DFT results

crystal  symmetry  case  theory  remark  result
La₃Zr₅N₈  R-3m  -  r2SCAN meta-GGA  -  B0 203 GPa
Tb₂CuAl  P4/mmm  -  r2SCAN meta-GGA  -  mass density 7.66 g/cm³; ΔE vs. competing phases 34 meV atom⁻¹; density of states at the Fermi level 0.66 per eV per atom
WNiB₂  Pnma  -  r2SCAN meta-GGA  -  hydrogen adsorption energy calculated with the r²SCAN functional -0.82 eV; sulfur adsorption energy calculated with the r²SCAN functional -2.73 eV; r²SCAN adsorption energy difference ΔE_H* − ΔE_S* 1.91 eV
alpha-Al2S3  P61  no spin  r2SCAN meta-GGA  -  mean atomic volume 21.9 Å³ per atom
β′-AgZn  -  (1 1 0) surface plane  r2SCAN meta-GGA  on (110), next to Ag and Zn  r²SCAN barrier height ΔE‡ for dissociating adsorbed H₂O 1.16 eV; r2SCAN activation energy for H₂O dissociation from the gas phase 0.92 eV; H₂O dissociated-state energy with the fragments next to each other (r2SCAN meta-GGA) 0.12 eV; ETS(H₂O dissociation, r²SCAN) 0.922 eV
MnFe₂Ga₃  Cmmm  (1 5 1) surface plane  r2SCAN meta-GGA  -  surface formation energy 1.43 J m-2
YGe₃  Cmcm  -  r2SCAN meta-GGA  -  magnetic moment per atom 0.00 μB per atom
MgHf(BO₃)₂  R-3  -  r2SCAN+rVV10  -  magnetic moment per atom 0.00 μB per atom
Dy3Al5O12  Ia-3d  -  HSEsol  -  ΔEf -3.52 eV atom⁻¹
Ca₁₆Al₂₄Cr₃TaO₆₄  I-4  -  r2SCAN meta-GGA  -  maximum magnetic moment on an individual atom 0.07 Bohr magnetons; saturation magnetisation μ_0M_s 0.01 T; absolute spin polarisation at the Fermi level 64 %; E(lowest non-FM order) − E(FM) 24 meV per magnetic atom
Sr₂TaO₃N  Immm  -  r2SCAN+rVV10  -  modulus of rigidity 88 GPa; elastic modulus 221 GPa
Zn₄Te₃Se  I-42m  -  HSE06 hybrid DFT  -  computed VBM–CBM gap 2.21 eV
ZrTi₂N  P6₃/mmc  (20-21) surface plane  r2SCAN meta-GGA  -  surface formation energy 1.97 J m-2
L21 ScPt₂In  -  (3 3 1) surface plane  r2SCAN meta-GGA  -  surface formation energy 1.26 J m-2
Ra₂V₃O₉  Cc  -  r2SCAN+U  -  modulus of rigidity 37 GPa; elastic modulus 96 GPa
BaPdSi  P213  -  r2SCAN meta-GGA  -  ΔEf -0.80 eV atom⁻¹